{"compound": "low-density a-InGaZnO4 (ρ = 5.24 g/cm³)", "system": "O atom (bonded to 2 Ga and 1 Zn; 3.49 Å from the defect) at interstitial H (charge -1; as H on metal; nearest metals Zn at 1.7 Å, Zn at 1.8 Å, Zn at 2.9 Å, In at 3.0 Å and Ga at 3.6 Å)", "method": "HSE06 on r²SCAN geometries", "remark": "such values missed their lab check; a learned potential made the glass; usually not the lowest form at this charge; includes a lasting rearrangement of the glass", "quadrupole coupling C_Q of ¹⁷O [MHz]": 5.23}